Computed values

formula & space group & functional & result \\
\hline
Mn3P2O8 & No. 14 & r2SCAN+U shifted to the HSE06 gap & n(0) 1.70; optical dielectric constant 2.88; refractive index n (λ = 589 nm) 1.71; long-wavelength refractive-index anisotropy 0.022; birefringence at a wavelength of 589 nm 0.023; Abbe's number 60 \\
Ta3V3Rh2 intermetallic & No. 25 & DFT-r2SCAN & volume-normalised absorption cross-section of a small spherical particle in water over 400–700 nm 11 μm²/μm³; volume-normalised absorption cross-section of a small spherical particle in water over 700–1350 nm 2.7 μm²/μm³ \\
Na3CeSm2S6 & C2/m & DFT-r2SCAN & E(VB) − E(VB−1) in the spin channel of the valence-band maximum 1.97 eV; ΔE to VB top of opposite spin 1.96 eV \\
Rb2CePd3F12 (rubidium cerium palladium fluoride) & No. 166 & r2SCAN shifted to the HSE06 gap & threshold energy for direct absorption of 1 per micrometer 3.27 eV; theoretical onset–gap separation (E_onset − E_gap) 0.12 eV; threshold energy for direct absorption of 10 per micrometer 3.51 eV; direct-transition absorption coefficient α(589 nm) 0.00 per μm; maximum theoretical PV efficiency for a 0.5-micrometer-thick absorber (direct absorption only) 2.3 % \\
LaPtZn4 intermetallic & No. 51 & DFT-r2SCAN & real permittivity ε′ at 633 nm -1.2; ε″(633 nm) 18 \\
Na2LaReN4 (sodium lanthanum rhenium nitride) & No. 31 & DFT-r2SCAN & hole effective mass along a 1.9 m_e; hole effective mass along c 4.9 m_e; m_h* (∥ b) 5.8 m_e \\
MgZrMn4 intermetallic & No. 216 & DFT-r2SCAN & ε_2 at 3 eV excluding the intraband (Drude) term 13; ε_2 at 5 eV excluding the intraband (Drude) term 6.8 \\
Hf2RhIr intermetallic & No. 63 & DFT-r2SCAN & avg. Im ε_inter for λ from 800 to 2500 nm 30 \\
CuMg7O8 (copper magnesium oxide) & No. 123 & DFT-r2SCAN & total magnetic moment per atom 0.1 μB per atom \\
Sc3Ru2RhSn3 intermetallic & No. 189 & DFT-HSE06 & theoretical band gap 0.0 eV \\
Ca2Pt2Ge & Fdd2 & DFT-r2SCAN & perceptual lightness L* 78; a* value -1; b* 6; C*_ab 6 \\
LaRhPtIn2 intermetallic & No. 129 & DFT-r2SCAN & platinum 5d occupation number per atom 9.0; occupied Pt 5d band center relative to the Fermi level -3.24 eV; indium 5s occupation number per atom 1.1; occupied In 5s band center relative to the Fermi level -6.00 eV; indium 5p occupation number per atom 2.0; occupied In 5p band center relative to the Fermi level -2.87 eV \\